According to HSE06, a vacancy on the Si site near the interface of SiO2 and relaxed Si0.5Ge0.5 (001) (Si0.5Ge0.5 side of interface 2, d = 8.9 Å, NN = 2 Ge + 2 Si) (remark: one site in one model; a nearby site is lower; a lower state of another sort isn't counted; not converged with the cell's size; this method missed its lab check) has an effective correlation energy U_eff at charge state -2 of 0.53 eV.
At the r2SCAN level, a Ga atom (bonded to 4 O; to 5 O without the defect; 2.12 Å from the defect) at an O vacancy (charge +2; the missing O was bonded to 1 In and 2 Ga; nearest metals Ga at 2.1 Å, In at 2.2 Å, Ga at 2.6 Å, Ga at 2.8 Å and In at 3.6 Å) in amorphous indium gallium oxide with an atomic In:Ga ratio of 2:1 (remark: not checked against measurements; a learned potential made the glass; includes a lasting rearrangement of the glass; without the cell's charged background, about 0.2 eV higher per unit of positive charge; with the core hole its sign may differ) shows a Ga 1s BE shift (initial state only) vs. mean Ga BE of the defect-free film of 0.33 eV and an initial-state contribution to the Ga 1s binding energy shift, referenced to the same atom with no defect present of 0.38 eV.
According to r2SCAN with half a core hole, an O atom (neighbours Zn at 1.87 Å (which has 4 O), Zn at 1.88 Å (4 O), Zn at 1.93 Å (4 O); 2.94 Å from the defect) at an O vacancy (charge 0; the missing O was bonded to 2 In and 1 Zn; nearest metals In at 2.0 Å, In at 2.1 Å, Zn at 2.6 Å, Zn at 2.8 Å and Zn at 3.4 Å) in amorphous indium zinc oxide with an atomic In:Zn ratio of 1:3 (broadening width 1 eV, energies corrected to reproduce the experimental peak in ZnO) (remark: such values missed their lab check; a learned potential made the glass; it may ionize in a larger cell) has an O K-edge absorption threshold (taken at a cross-section of 0.25 Mb) of 531.42 eV, a normalized first moment of the O K-edge XAS spectrum over 528–548 eV of 539.09 eV, an oxygen K-edge absorption peak energy (1st of 4 peaks) of 534.0 eV, an energy of the 2nd of 4 peaks in the O K-edge XANES of 536.0 eV, a position of the 3rd of 4 oxygen K-edge X-ray absorption peaks of 542.6 eV and a photon energy of the 4th of 4 absorption maxima at the oxygen K edge of 546.4 eV.
According to r2SCAN, a self-supporting film (orientation (001), thickness 2.86 nm) of Al3Ru2 (I4/mmm, #139) (slab of 20 atomic layers cleaved to leave Al 1.26 Å above the underlying Ru plane on each face) (remark: this method missed its lab check on elements' work functions) has a work function of 3.29 eV.